Calculated properties

We ran r2SCAN+rVV10 on In2SiS5 [P1] and found that its mass density is 3.68 g/cc, its energy above the lowest-energy combination of other phases is 57 meV/atom, its cohesive energy (E_coh) is 3.89 eV per atom and its DOS at the Fermi level is 0.08 per eV per atom.

We ran r²SCAN on cubic V4Si [P2_13] and found that its mass density is 5.81 g/cc, its energy above the lowest-energy combination of other phases is 170 meV/atom, its cohesive energy (E_coh) is 4.92 eV per atom and its DOS at the Fermi level is 0.73 per eV per atom.

When tetragonal Li6TiSi [P4/nmm] is calculated with r²SCAN, the mass density is 1.27 g/cc, the energy above the lowest-energy combination of other phases is 115 meV/atom, the cohesive energy (E_coh) is 2.46 eV per atom and the DOS at the Fermi level is 0.46 per eV per atom.

When hexagonal MgBeC [P6_3/mmc] is calculated with r2SCAN+rVV10, the mass density is 2.65 g/cc and the cohesive energy (E_coh) is 4.45 eV per atom.

We ran r2SCAN+rVV10 on monoclinic IrV2O7 [C2/c] and found that its mass density is 6.64 g/cc, its energy above the lowest-energy combination of other phases is 17 meV/atom, its cohesive energy (E_coh) is 5.77 eV per atom and its DOS at the Fermi level is 0.20 per eV per atom.

When cubic Mn3Al2B [P4_132] is calculated with r²SCAN, the mass density is 5.27 g/cc, the energy above the lowest-energy combination of other phases is 144 meV/atom, the cohesive energy (E_coh) is 4.07 eV per atom and the DOS at the Fermi level is 0.51 per eV per atom.

When monoclinic Zr4Sb2O13 [Cc] (treated as non-magnetic) is calculated with r²SCAN, the mass density is 6.06 g/cc and the cohesive energy (E_coh) is 6.27 eV per atom.

We ran r2SCAN+rVV10 on orthorhombic AgGa2As [Cmc2_1] and found that its mass density is 6.62 g/cc, its energy above the lowest-energy combination of other phases is 43 meV/atom, its cohesive energy (E_coh) is 3.26 eV per atom and its DOS at the Fermi level is 0.16 per eV per atom.

We ran r2SCAN+rVV10 on monoclinic Bi3SbTe6 [P2_1/m] and found that its mass density is 7.07 g/cc, its energy above the lowest-energy combination of other phases is 43 meV/atom and its cohesive energy (E_coh) is 2.74 eV per atom.

We ran r²SCAN on SrCrCoPdP3 [P4mm] and found that its mass density is 5.13 g/cc, its energy above the lowest-energy combination of other phases is 278 meV/atom, its cohesive energy (E_coh) is 3.99 eV per atom and its DOS at the Fermi level is 0.23 per eV per atom.

We ran r²SCAN on rhombohedral Mn3Fe [R-3m] and found that its mass density is 7.16 g/cc, its energy above the lowest-energy combination of other phases is 129 meV/atom, its cohesive energy (E_coh) is 3.46 eV per atom and its DOS at the Fermi level is 0.90 per eV per atom.

We ran r2SCAN+rVV10 on monoclinic Au2SbSe3 [C2/m] (treated as non-magnetic) and found that its mass density is 8.00 g/cc, its cohesive energy (E_coh) is 3.18 eV per atom and its DOS at the Fermi level is 0.151 per eV per atom.

When Zn2HfO4 [Fd-3m] is calculated with r²SCAN, the mass density is 7.64 g/cc, the energy above the lowest-energy combination of other phases is 175 meV/atom and the cohesive energy (E_coh) is 5.34 eV per atom.

We ran r²SCAN on NbFe2Rh3 [C2/m] and found that its mass density is 10.13 g/cc, its energy above the lowest-energy combination of other phases is 111 meV/atom, its cohesive energy (E_coh) is 5.62 eV per atom and its DOS at the Fermi level is 0.86 per eV per atom.

When orthorhombic CuNi2PtO5 [Cmcm] is calculated with r2SCAN+U, the mass density is 7.78 g/cc, the energy above the lowest-energy combination of other phases is 175 meV/atom and the DOS at the Fermi level is 0.25 per eV per atom.

We ran r2SCAN+rVV10 on monoclinic Ge2WO7 [P2_1] and found that its mass density is 7.21 g/cc, its energy above the lowest-energy combination of other phases is 35 meV/atom and its cohesive energy (E_coh) is 5.69 eV per atom.

We ran r²SCAN on Bi4Co2O9 [P1] and found that its mass density is 7.79 g/cc, its energy above the lowest-energy combination of other phases is 117 meV/atom and its cohesive energy (E_coh) is 4.12 eV per atom.

When SnIrS4 [C2/m] is calculated with r2SCAN+rVV10, the mass density is 5.31 g/cc, the energy above the lowest-energy combination of other phases is 43 meV/atom and the cohesive energy (E_coh) is 4.38 eV per atom.

When monoclinic GaNbSbO5 [P2_1/c] is calculated with r2SCAN+rVV10, the mass density is 5.80 g/cc, the energy above the lowest-energy combination of other phases is 137 meV/atom and the cohesive energy (E_coh) is 5.50 eV per atom.

When orthorhombic ordered Rb0.5Li0.5O [Cmme] is calculated with r²SCAN, the mass density is 3.77 g/cc and the cohesive energy (E_coh) is 3.32 eV per atom.

When Co3Rh4Pt [P4/mmm] is calculated with r²SCAN, the mass density is 12.36 g/cc, the energy above the lowest-energy combination of other phases is 52 meV/atom, the cohesive energy (E_coh) is 5.21 eV per atom and the DOS at the Fermi level is 1.11 per eV per atom.

We ran r²SCAN on monoclinic Ba9B60O20 [C2] and found that its mass density is 4.12 g/cc, its energy above the lowest-energy combination of other phases is 48 meV/atom and its cohesive energy (E_coh) is 6.31 eV per atom.

We ran r²SCAN on monoclinic LaVMn2 [P2_1/c] and found that its mass density is 6.08 g/cc, its energy above the lowest-energy combination of other phases is 39 meV/atom, its cohesive energy (E_coh) is 3.85 eV per atom and its DOS at the Fermi level is 0.70 per eV per atom.

When orthorhombic NbSn2Bi [Fmmm] is calculated with r2SCAN+rVV10, the mass density is 8.46 g/cc, the energy above the lowest-energy combination of other phases is 183 meV/atom, the cohesive energy (E_coh) is 4.00 eV per atom and the DOS at the Fermi level is 0.55 per eV per atom.